First-principles data

Task: estimate the r²SCAN+D3(BJ) result for monoclinic ordered Hf0.5Zr0.5Br4 [P2].
Answer: atomic volume 32.5 Å³ per atom